Q: What does PBEsol give for PbHg2Zn3Se6 (space group Pmm2)?
A: The ΔEf is -0.41 eV/atom.

Task: estimate the PBEsol result for Au4In (space group Imma).
Answer: ΔEf -0.09 eV/atom

Task: estimate the PBEsol result for MnAu3Ga (space group P21/m).
Answer: electronic DOS in a window of about ±0.2 eV centered on the Fermi energy 0.308 states/eV per atom, spin polarization near EF -3.93 % and largest single-site spin moment (m_max) 3.885 μB

Q: What does HSE06+BSE give for fluorite-type silica?
A: The n(589 nm) with excitonic effects is 1.996.
Experiment gives SiO2 (amorphous) a refractive index of 1.46 (infrared).

Q: What does PET-OMat-S (machine-learned potential) give for BiSbSTe2 (space group Cm) (remark: doubtful: it relaxed to a cell whose proportions differ from the given one's by over 8%; without LO-TO splitting)?
A: The highest optical phonon frequency at Γ is 304 1/cm.

Task: estimate the PBEsol result for BaAl4O7 (space group C2/c) (+2.4% uniaxial strain parallel to [001]).
Answer: strain energy per atom 3.723 meV per atom and σ_uniaxial (tensile > 0) 3.773 GPa

Task: estimate the LDA result for PdIn2Br4Cl2 (space group I4/mmm) (-0.5% uniaxial strain parallel to [001]).
Answer: strain energy per atom 0.129 meV per atom and σ_uniaxial (tensile > 0) -0.055 GPa

Task: estimate the HSE06 result for In3AuAl3Ge2 (space group P-62m) (+2.4% biaxial strain in the (10-10) plane).
Answer: average volume per atom 20.7 Å3/atom

Task: estimate the PET-OMat-S (machine-learned potential) result for Hf3VMoC5 (space group Cm).
Answer: bulk modulus K 253 GPa

Q: What does r²SCAN give for SnV4CGe4 (space group I-4m2) (on the lattice of SnSi4CGe4)?
A: The magnetic moment per atom is 0.60 Bohr magnetons per atom.

Q: What does AM05 give for CaSnN2 (space group P4/nmm)?
A: The harmonic average of the effective mass of holes over crystal directions is 0.590 m₀.

Q: What does r²SCAN give for Al5GaN5As (space group P1) (under biaxial strain of +2.4% in the (001) plane, other dimensions fixed)?
A: The calculated energy gap is 1.18 eV.

Task: estimate the HSE06 result for SnTa2TiO8 (space group P2/m) (7.5 GPa).
Answer: calculated energy gap 0.00 eV

Q: What does HSE06 give for WC-type zirconium monotelluride (-1.5% uniaxial strain parallel to [1-100])?
A: The electronic DOS in a window of about ±0.2 eV centered on the Fermi energy is 0.089 states/eV per atom.

Task: estimate the r²SCAN+rVV10 result for TiZr2S5Se (space group Cm) ((001) in-plane biaxial strain of -2.25%).
Answer: average volume per atom 21.5 Å3/atom

Task: estimate the PBEsol result for HfMnCoPt (space group Pmmm) (remark: doubtful).
Answer: spin-orbit-induced magnetic anisotropy energy (positive for an easy axis) 0.136 meV per atom and K_MCA (> 0 for an easy axis) 1.531 MJ/m³

Q: What does MACE-MPA-0 (machine-learned potential) give for RhPdO2 (space group R-3m) (-1.6% uniaxial strain parallel to [0001])?
A: The strain energy per atom is 2.289 meV per atom and the σ_uniaxial (tensile > 0) is -3.655 GPa.

Task: estimate the LDA (VWN) result for MnFe3Pd (space group I4mm).
Answer: magnetic moment per atom 2.08 Bohr magnetons per atom

Task: estimate the r²SCAN result for SrMgZnSi2 (space group I-4).
Answer: electronic DOS in a window of about ±0.4 eV centered on the Fermi energy 0.218 states/eV per atom and total energy with respect to the I-4m2-ordered phase 4.830 meV per atom

Task: estimate the SG4 result for rock-salt InSe (space group Fm-3m) (at 1.5 GPa).
Answer: electronic DOS in a window of about ±0.2 eV centered on the Fermi energy 0.463 states/eV per atom, Fermi velocity averaged over the Fermi surface 9.169 10⁵ m/s, Hill shear modulus 18.61 GPa, Hill-averaged Young's modulus 51.19 GPa, C11 111.9 GPa and C12 46.48 GPa

Task: estimate the PBEsol result for Hf2Pt3Cu3 (space group Pmmm) (3 GPa).
Answer: average volume per atom 14.8 Å3/atom

Q: What does SCAN+rVV10 give for Sc2O (space group P-3m1)?
A: The ΔEf is -2.17 eV/atom.

Task: estimate the PBEsol result for Pb2TiO4 (space group I4/mmm) (12 GPa).
Answer: calculated lowest direct band-gap energy E_dir 1.378 eV

Q: What does rev-vdW-DF2 give for HgMoF6 (space group P63/mmc) (remark: doubtful)?
A: The average volume per atom is 18.4 Å3/atom.